DFT results

AlN, Li_Al, charge 0, spin 1, about Cs symmetry, nucleus: N with 3 Al at 1.83 to 1.86 Å and 1 Li at 1.90 Å, 3.32 Å from the atom with the most spin, mean of 2 alike by DD-PBE0 on HSE06 geometries -> isotropic hyperfine parameter A_iso of ¹⁴N 2.68 MHz, dipolar hyperfine coupling T of ¹⁴N (A∥ = A_iso + 2T) 1.97 MHz, ¹⁴N quadrupole coupling constant e²qQ/h -0.56 MHz, local spin population from Voronoi analysis 0.086 electrons
GaN, Cd_Ga, charge 0, spin 1/2, about Cs symmetry, nucleus: N with 3 Ga at 1.90 to 1.92 Å and 1 Cd at 2.14 Å, 3.56 Å from the atom with the most spin, mean of 2 alike by DFT-HSE06 -> isotropic hyperfine parameter A_iso of ¹⁴N 1.71 MHz, dipolar hyperfine coupling T of ¹⁴N (A∥ = A_iso + 2T) 2.97 MHz, ¹⁴N quadrupole coupling constant e²qQ/h -0.73 MHz, quadrupolar asymmetry parameter η_Q 0.63, local spin population from Voronoi analysis 0.054 electrons, s-projected spin magnetization within the atom's PAW sphere 0.002 electrons
h-BN, C_N–C_N, at the measured lattice, charge +1, spin 1/2, about C2v symmetry, nucleus: N with 3 B at 1.42 to 1.46 Å, 2.56 Å from the atom with the most spin by DD-PBE0 on HSE06 geometries -> isotropic hyperfine parameter A_iso of ¹⁴N 4.51 MHz, dipolar hyperfine coupling T of ¹⁴N (A∥ = A_iso + 2T) 6.68 MHz, ¹⁴N quadrupole coupling constant e²qQ/h 1.08 MHz, local spin population from Voronoi analysis 0.124 electrons